formula; case; theory; remark; result
gaseous Al(iPr)2; name: diisopropylaluminium; PBE0-D3(BJ)//ωB97X-D3(BJ); not checked against measurements; "vertical ionisation energy (VIE) 6.68 eV; vertical electron affinity 0.62 eV; EA_adiab 0.95 eV; anion vertical electron detachment energy (VEDE) 1.18 eV"
gaseous GaFI2; name: fluorodiiodogallium; CCSD(T)//ωB97X-D3(BJ); -; vertical ionisation energy (VIE) 10.03 eV
gaseous MoCl5(NHtBu); name: (tert-butylamido)pentachloromolybdenum; PBE0-D3(BJ)//ωB97X-D3(BJ); "not checked against measurements; the neutral has a lower form"; "vertical ionisation energy (VIE) 9.62 eV; vertical electron affinity 3.85 eV; AEA (anion consists of loosely bound fragments) 4.91 eV"
gaseous PbI4; name: lead tetraiodide; ωB97M-V//ωB97X-D3(BJ); not checked against measurements; "vertical ionisation energy (VIE) 9.57 eV; adiabatic ionization energy (AIE) 9.07 eV; EA_adiab 3.61 eV"
gaseous MoFCl; name: chlorofluoromolybdenum; r²SCAN-D4//ωB97X-D3(BJ); "not checked against measurements; an electronic state is unsure"; vertical ionisation energy (VIE) 8.83 eV
gaseous ZrF2Cl; name: chlorodifluorozirconium; B2GP-PLYP-D3(BJ)//ωB97X-D3(BJ); -; vertical ionisation energy (VIE) 8.16 eV
gaseous Si(nPr)F3; name: trifluoro(propyl)silane; PBE0-D3(BJ)//ωB97X-D3(BJ); not checked against measurements; "vertical ionisation energy (VIE) 11.48 eV; adiabatic ionization energy (AIE) 10.41 eV"
gaseous ZnMe(nPr); name: methyl(propyl)zinc; r²SCAN-D4//ωB97X-D3(BJ); this method's mean absolute error is over its lab check's limit; vertical ionisation energy (VIE) 8.60 eV
gaseous TiCl3(SMe); name: trichloro(methanethiolato)titanium; ωB97M-V//ωB97X-D3(BJ); not checked against measurements; "vertical ionisation energy (VIE) 9.73 eV; adiabatic ionization energy (AIE) 9.23 eV; vertical electron affinity 2.33 eV"
gaseous Me2SO; name: dimethyl sulfoxide; ωB97M-V//ωB97X-D3(BJ); -; "vertical ionisation energy (VIE) 8.98 eV; adiabatic ionization energy (AIE) 8.72 eV"
gaseous BMe(NH2); name: amido(methyl)boron; B2GP-PLYP-D3(BJ)//ωB97X-D3(BJ); not checked against measurements; "vertical ionisation energy (VIE) 7.43 eV; adiabatic ionization energy (AIE) 6.05 eV"
gaseous MgF(NH2); name: amidofluoromagnesium; B2GP-PLYP-D3(BJ)//ωB97X-D3(BJ); not checked against measurements; "vertical ionisation energy (VIE) 9.22 eV; adiabatic ionization energy (AIE) 8.95 eV; vertical electron affinity 0.10 eV; EA_adiab 0.42 eV; anion vertical electron detachment energy (VEDE) 1.02 eV"